compound  system  method  remark  QCC C_Q for In-115 [MHz]
low-density non-crystalline InGaZnO₄ (mass density 5.53 g/cm³)  In atom (bonded to 6 O; 3.38 Å from the defect) at an O vacancy holding two H (charge 0; as two H on metals; the missing O was bonded to 1 In and 2 Ga; nearest metals Ga at 1.6 Å, In at 2.2 Å, Ga at 2.5 Å, Zn at 2.9 Å and Ga at 3.6 Å)  LAK on r2SCAN geometries  such values missed their lab check, which had only other elements; a learned potential made the glass  -146